Simulation summary

At the r2SCAN+rVV10 level, BiMe3 adsorbed on bare Cu(111) (intact molecule, surface coverage 1.14 nm^-2) shows a net atoms-in-molecules (Bader) charge on the adsorbate of 0.26 e and a ΔΦ of -1.10 eV.